Relaxed structures from a DFT study of atomic Al adsorbed on Al-terminated θ-CuAl2(001) precovered with 8.2 N per nm²

They can include metastable forms and reference structures, such as a clean host or a free molecule. Learned potentials proposed many of the starting structures, and made any amorphous part.

A slab (Al64Cu24N12), relaxed in rev-vdW-DF2 with the first 48 atoms held:
100
Lattice="12.0884 0 0 0 12.0884 0 0 0 22.5" pbc="T T F"
Al 3.979 0.957 6
Al 10.023 0.957 6
Al 0.957 2.065 6
Al 7.001 2.065 6
Al 5.088 3.979 6
Al 11.132 3.979 6
Al 2.065 5.088 6
Al 8.11 5.088 6
Al 3.979 7.001 6
Al 10.023 7.001 6
Al 0.957 8.11 6
Al 7.001 8.11 6
Al 5.088 10.023 6
Al 11.132 10.023 6
Al 2.065 11.132 6
Al 8.11 11.132 6
Cu 0 0 7.218
Cu 6.044 0 7.218
Cu 3.022 3.022 7.218
Cu 9.066 3.022 7.218
Cu 0 6.044 7.218
Cu 6.044 6.044 7.218
Cu 3.022 9.066 7.218
Cu 9.066 9.066 7.218
Al 2.065 0.957 8.435
Al 8.11 0.957 8.435
Al 5.088 2.065 8.435
Al 11.132 2.065 8.435
Al 0.957 3.979 8.435
Al 7.001 3.979 8.435
Al 3.979 5.088 8.435
Al 10.023 5.088 8.435
Al 2.065 7.001 8.435
Al 8.11 7.001 8.435
Al 5.088 8.11 8.435
Al 11.132 8.11 8.435
Al 0.957 10.023 8.435
Al 7.001 10.023 8.435
Al 3.979 11.132 8.435
Al 10.023 11.132 8.435
Cu 0 0 9.653
Cu 6.044 0 9.653
Cu 3.022 3.022 9.653
Cu 9.066 3.022 9.653
Cu 0 6.044 9.653
Cu 6.044 6.044 9.653
Cu 3.022 9.066 9.653
Cu 9.066 9.066 9.653
Al 11.289 3.824 10.631
Al 2.034 5.092 10.728
Al 5.094 9.979 10.732
Al 8.146 11.166 10.738
Al 5.068 3.865 10.782
Al 7.027 8.072 10.794
Al 11.166 9.859 10.76
Al 2.135 11.175 10.819
Al 4.012 1.047 10.907
Al 10.134 0.974 10.854
Al 1.09 1.85 10.94
Al 7.084 2.065 10.879
Al 9.857 6.945 10.866
Al 3.927 7.104 10.866
Al 1.086 7.994 10.889
Al 7.865 5.066 11.255
Cu 9.358 3.089 11.999
Cu 11.886 5.865 11.993
Cu 6.034 12.027 11.971
Cu 5.565 5.907 12.14
Cu 8.95 9.141 12.118
Cu 12.084 11.792 12.121
Cu 2.908 3.095 12.175
Cu 3.151 9.304 12.191
Al 3.415 5.21 13.119
N 7.153 5.156 13.084
Al 0.778 9.671 13.101
Al 9.78 11.244 13.051
Al 6.758 9.489 13.285
Al 0.679 3.574 13.353
Al 4.571 1.881 13.647
Al 4.183 11.116 13.601
Al 1.558 0.921 13.682
Al 4.318 7.692 13.729
Al 7.494 3.476 13.755
Al 10.367 8.021 13.764
N 6.108 11.172 13.833
N 12.082 5.232 13.931
Al 7.586 6.75 13.923
N 9.382 3.428 14.021
Al 10.211 5.106 14.122
N 6.15 7.922 14.075
N 0.065 8.306 14.123
Al 7.28 0.516 14.207
N 3.328 0.567 14.165
Al 10.342 1.806 14.152
N 0.107 2.014 14.186
N 6.349 2.117 14.206
Al 1.077 6.772 14.19
N 9.124 0.393 14.252
N 2.899 6.57 14.252
N 9.341 6.67 14.465

A slab (Al64Cu24N12), relaxed in rev-vdW-DF2 with the first 48 atoms held:
100
Lattice="12.0884 0 0 0 12.0884 0 0 0 22.5" pbc="T T F"
Al 3.979 0.957 6
Al 10.023 0.957 6
Al 0.957 2.065 6
Al 7.001 2.065 6
Al 5.088 3.979 6
Al 11.132 3.979 6
Al 2.065 5.088 6
Al 8.11 5.088 6
Al 3.979 7.001 6
Al 10.023 7.001 6
Al 0.957 8.11 6
Al 7.001 8.11 6
Al 5.088 10.023 6
Al 11.132 10.023 6
Al 2.065 11.132 6
Al 8.11 11.132 6
Cu 0 0 7.218
Cu 6.044 0 7.218
Cu 3.022 3.022 7.218
Cu 9.066 3.022 7.218
Cu 0 6.044 7.218
Cu 6.044 6.044 7.218
Cu 3.022 9.066 7.218
Cu 9.066 9.066 7.218
Al 2.065 0.957 8.435
Al 8.11 0.957 8.435
Al 5.088 2.065 8.435
Al 11.132 2.065 8.435
Al 0.957 3.979 8.435
Al 7.001 3.979 8.435
Al 3.979 5.088 8.435
Al 10.023 5.088 8.435
Al 2.065 7.001 8.435
Al 8.11 7.001 8.435
Al 5.088 8.11 8.435
Al 11.132 8.11 8.435
Al 0.957 10.023 8.435
Al 7.001 10.023 8.435
Al 3.979 11.132 8.435
Al 10.023 11.132 8.435
Cu 0 0 9.653
Cu 6.044 0 9.653
Cu 3.022 3.022 9.653
Cu 9.066 3.022 9.653
Cu 0 6.044 9.653
Cu 6.044 6.044 9.653
Cu 3.022 9.066 9.653
Cu 9.066 9.066 9.653
Al 11.284 3.857 10.654
Al 2.14 5.209 10.698
Al 11.175 9.924 10.734
Al 8.203 11.243 10.669
Al 5.08 3.886 10.847
Al 8.078 5.115 10.783
Al 5.139 9.97 10.765
Al 2.122 11.227 10.829
Al 4.063 1.075 10.941
Al 10.157 1.053 10.936
Al 1.073 1.892 10.947
Al 7.08 2.036 10.895
Al 9.993 7.027 10.854
Al 1.105 8.024 10.909
Al 7.015 7.971 10.933
Al 4.14 7.18 10.968
Cu 9.246 3.232 11.974
Cu 11.993 5.924 11.971
Cu 8.928 9.177 11.982
Cu 6.162 11.948 11.993
Cu 2.856 3.251 12.173
Cu 6.043 5.721 12.23
Cu 3.142 9.422 12.223
Cu 12.018 11.856 12.162
Al 3.564 5.405 13.075
Al 0.673 9.739 13.098
Al 0.698 3.769 13.399
Al 9.785 11.42 13.361
Al 7.317 3.849 13.582
Al 4.235 11.288 13.628
Al 1.505 1.116 13.664
Al 4.491 2.125 13.673
Al 4.397 7.963 13.804
N 9.247 3.736 13.923
N 12.067 5.426 13.925
Al 7.417 6.912 13.88
N 9.004 9.79 13.905
Al 10.174 5.353 13.978
Al 7.097 9.797 13.994
N 6.169 11.42 13.955
N 3.305 0.738 14.123
Al 10.271 2.143 14.146
Al 1.068 6.978 14.127
Al 7.246 0.877 14.195
N 0.051 2.235 14.197
N 6.264 2.432 14.158
N 2.935 6.79 14.161
Al 10.185 8.355 14.205
N 12.035 8.467 14.231
N 9.078 0.748 14.282
N 6.189 8.237 14.314
N 9.198 6.826 14.369

A slab (Al64Cu24N12), relaxed in rev-vdW-DF2 with the first 48 atoms held:
100
Lattice="12.0884 0 0 0 12.0884 0 0 0 22.5" pbc="T T F"
Al 3.979 0.957 6
Al 10.023 0.957 6
Al 0.957 2.065 6
Al 7.001 2.065 6
Al 5.088 3.979 6
Al 11.132 3.979 6
Al 2.065 5.088 6
Al 8.11 5.088 6
Al 3.979 7.001 6
Al 10.023 7.001 6
Al 0.957 8.11 6
Al 7.001 8.11 6
Al 5.088 10.023 6
Al 11.132 10.023 6
Al 2.065 11.132 6
Al 8.11 11.132 6
Cu 0 0 7.218
Cu 6.044 0 7.218
Cu 3.022 3.022 7.218
Cu 9.066 3.022 7.218
Cu 0 6.044 7.218
Cu 6.044 6.044 7.218
Cu 3.022 9.066 7.218
Cu 9.066 9.066 7.218
Al 2.065 0.957 8.435
Al 8.11 0.957 8.435
Al 5.088 2.065 8.435
Al 11.132 2.065 8.435
Al 0.957 3.979 8.435
Al 7.001 3.979 8.435
Al 3.979 5.088 8.435
Al 10.023 5.088 8.435
Al 2.065 7.001 8.435
Al 8.11 7.001 8.435
Al 5.088 8.11 8.435
Al 11.132 8.11 8.435
Al 0.957 10.023 8.435
Al 7.001 10.023 8.435
Al 3.979 11.132 8.435
Al 10.023 11.132 8.435
Cu 0 0 9.653
Cu 6.044 0 9.653
Cu 3.022 3.022 9.653
Cu 9.066 3.022 9.653
Cu 0 6.044 9.653
Cu 6.044 6.044 9.653
Cu 3.022 9.066 9.653
Cu 9.066 9.066 9.653
Al 5.204 3.888 10.696
Al 11.248 3.887 10.696
Al 3.873 6.917 10.676
Al 9.918 6.917 10.676
Al 3.89 0.91 10.842
Al 9.933 0.909 10.843
Al 5.104 10.06 10.794
Al 11.151 10.058 10.794
Al 1.115 1.908 10.943
Al 7.16 1.907 10.943
Al 1.985 4.981 10.924
Al 8.03 4.981 10.924
Al 0.963 8.12 10.851
Al 7.006 8.12 10.851
Al 1.937 11.046 10.956
Al 7.979 11.045 10.957
Cu 5.915 6.114 11.968
Cu 11.959 6.113 11.968
Cu 3.157 8.963 11.99
Cu 9.2 8.964 11.99
Cu 3.25 3.099 12.155
Cu 9.294 3.099 12.156
Cu 5.756 12.07 12.245
Cu 11.801 12.07 12.244
Al 5.368 2.415 13.093
Al 11.412 2.415 13.093
Al 3.739 5.257 13.425
Al 9.783 5.257 13.424
Al 3.869 10.887 13.603
Al 9.912 10.886 13.602
Al 1.907 1.563 13.676
Al 7.952 1.562 13.677
Al 0.973 10.671 13.832
Al 7.016 10.672 13.834
N 5.391 6.03 13.902
N 11.435 6.03 13.902
Al 5.361 7.941 13.921
Al 11.405 7.941 13.92
N 3.779 8.935 13.915
N 9.823 8.935 13.915
N 0.736 3.028 14.141
N 6.781 3.029 14.14
Al 0.87 4.904 14.13
Al 6.914 4.905 14.13
Al 2.271 7.863 14.242
Al 8.315 7.863 14.242
N 2.368 11.868 14.152
N 8.412 11.867 14.153
N 2.329 6.023 14.306
N 8.374 6.024 14.307
N 0.787 8.91 14.348
N 6.831 8.91 14.349

A slab (Al64Cu24N12), relaxed in rev-vdW-DF2 with the first 48 atoms held:
100
Lattice="12.0884 0 0 0 12.0884 0 0 0 22.5" pbc="T T F"
Al 3.979 0.957 6
Al 10.023 0.957 6
Al 0.957 2.065 6
Al 7.001 2.065 6
Al 5.088 3.979 6
Al 11.132 3.979 6
Al 2.065 5.088 6
Al 8.11 5.088 6
Al 3.979 7.001 6
Al 10.023 7.001 6
Al 0.957 8.11 6
Al 7.001 8.11 6
Al 5.088 10.023 6
Al 11.132 10.023 6
Al 2.065 11.132 6
Al 8.11 11.132 6
Cu 0 0 7.218
Cu 6.044 0 7.218
Cu 3.022 3.022 7.218
Cu 9.066 3.022 7.218
Cu 0 6.044 7.218
Cu 6.044 6.044 7.218
Cu 3.022 9.066 7.218
Cu 9.066 9.066 7.218
Al 2.065 0.957 8.435
Al 8.11 0.957 8.435
Al 5.088 2.065 8.435
Al 11.132 2.065 8.435
Al 0.957 3.979 8.435
Al 7.001 3.979 8.435
Al 3.979 5.088 8.435
Al 10.023 5.088 8.435
Al 2.065 7.001 8.435
Al 8.11 7.001 8.435
Al 5.088 8.11 8.435
Al 11.132 8.11 8.435
Al 0.957 10.023 8.435
Al 7.001 10.023 8.435
Al 3.979 11.132 8.435
Al 10.023 11.132 8.435
Cu 0 0 9.653
Cu 6.044 0 9.653
Cu 3.022 3.022 9.653
Cu 9.066 3.022 9.653
Cu 0 6.044 9.653
Cu 6.044 6.044 9.653
Cu 3.022 9.066 9.653
Cu 9.066 9.066 9.653
Al 11.203 3.913 10.718
Al 2.186 5.267 10.664
Al 11.18 9.956 10.728
Al 8.132 11.195 10.725
Al 2.133 11.283 10.732
Al 5.117 3.942 10.842
Al 8.055 5.137 10.803
Al 5.175 9.969 10.822
Al 10.092 1.022 10.871
Al 4.15 1.111 10.9
Al 0.957 1.953 10.91
Al 7.058 1.974 10.938
Al 10.055 6.98 10.879
Al 1.07 8.032 10.892
Al 7.047 7.968 10.932
Al 4.162 7.188 10.988
Cu 2.831 3.225 11.996
Cu 9.114 3.227 12.009
Cu 0.067 5.87 12.022
Cu 9.038 9.123 11.964
Cu 3.023 9.393 12.119
Cu 12.005 11.948 12.119
Cu 6.152 11.873 12.174
Cu 6.015 5.834 12.272
Al 0.696 9.873 13.067
Al 3.764 11.568 13.093
Al 3.642 5.532 13.315
Al 9.799 11.631 13.314
Al 7.149 10.024 13.569
Al 1.274 1.181 13.702
Al 7.253 4.078 13.656
Al 4.46 8.182 13.732
Al 7.295 1.243 13.78
Al 7.482 7.176 13.79
N 9.072 9.974 13.811
N 2.965 3.886 13.933
N 9.235 3.951 13.924
Al 10.248 5.534 13.919
N 3.113 0.93 14.05
N 0.099 5.593 14.024
Al 4.243 2.44 14.064
Al 1.058 3.984 14.083
Al 1.132 7.204 14.139
N 9.1 1.004 14.177
Al 10.303 2.4 14.188
N 6.131 2.654 14.201
N 2.998 7.054 14.173
N 6.244 8.525 14.186
Al 10.236 8.56 14.227
N 9.262 7.016 14.313
N 12.078 8.661 14.261
N 0.077 2.466 14.357
